Crystal & Symmetry & System & Method & Remark & Result \\
\hline
Sn₃In & Fm3̄m & -0.8% [111] uniaxial strain & MACE-MPA-0 (machine-learned potential) & - & strain-induced change in total energy 0.204 meV/atom; uniaxial tensile stress (negative in compression) -0.302 GPa \\
Al₃InO₆ & R3 & +2.4% (0001) biaxial strain & DFT-PBEsol & doubtful & strain-induced change in total energy 15.62 meV/atom \\
Zr3Ta3Mo2Si4 & Amm2 & +2.4% shear strain between [100] and [001] & MACE-MPA-0 (machine-learned potential) & - & strain-induced change in total energy 3.337 meV/atom; shearing stress 2.663 GPa \\
W₃Ge₂Si₄ & Cm & (001) in-plane biaxial strain of +2.25%, no out-of-plane cell relaxation & DFT-r2SCAN & doubtful & strain-induced change in total energy 22.87 meV/atom \\
wurtzite silicon carbide & - & [11̄00] axis strained by -3%, remaining dimensions unchanged & DFT-PBE & - & strain-induced change in total energy 15.21 meV/atom; uniaxial tensile stress (negative in compression) -15.67 GPa \\
sodium tetrafluoroaurate (NaAuF₄) & I4/mcm & (110) in-plane biaxial strain of +2%, no out-of-plane cell relaxation & DFT-PBE & - & strain-induced change in total energy 2.315 meV/atom; average in-plane normal stress (+ tensile, − compressive) 1.247 GPa \\
wurtzite AlAs & P63mc & -3.6% uniaxial strain along [11-20], other dimensions held & PET-MAD-S 1.6 (machine-learned potential) & - & strain-induced change in total energy 12.47 meV/atom; uniaxial tensile stress (negative in compression) -5.018 GPa \\
famatinite Cu3SbS4 & I-42m & +2% biaxial strain in the (001) plane & PET-OMAD-S (machine-learned potential) & - & strain-induced change in total energy 2.775 meV/atom; average in-plane normal stress (+ tensile, − compressive) 1.227 GPa \\
Ga₄PAsSb₂ & Cm & +0.8% (001) biaxial strain & SevenNet-0 (machine-learned potential) & - & strain-induced change in total energy 0.709 meV/atom; average in-plane normal stress (+ tensile, − compressive) 0.541 GPa \\
Sr2Pd2In & C2/c & +3% biaxial strain in the (100) plane & SevenNet-0 (machine-learned potential) & - & strain-induced change in total energy 6.982 meV/atom; average in-plane normal stress (+ tensile, − compressive) 1.469 GPa \\
Zr₄HfO₁₀ & I4/m & (100) in-plane biaxial strain of +1.5%, no out-of-plane cell relaxation & DFT-r2SCAN & - & strain-induced change in total energy 9.600 meV/atom; average in-plane normal stress (+ tensile, − compressive) 9.055 GPa \\
AlNbO4 & Pnc2 & -2.25% biaxial strain in the (100) plane & MACE-MPA-0 (machine-learned potential) & - & strain-induced change in total energy 11.73 meV/atom; average in-plane normal stress (+ tensile, − compressive) -8.279 GPa \\